DFT results

* SnS-type SiGeSeTe monolayer in which Si and Te sit on the upper side and Ge and Se on the lower side, optimized after seeding polar displacements: GGA-PBEsol (remark: not checked against measurements; another form is lower than the polar one) lattice parameter in the armchair direction 4.112 angstrom, zigzag lattice parameter a_zz 4.004 angstrom, vertical distance between the topmost and bottommost atoms 2.77 angstrom, polar displacement of the metal atoms along the armchair direction 0.235 angstrom, in-plane component of the 2D polarization 327 pC/m, electrostatic potential step ΔV (upper minus lower vacuum) -0.115 V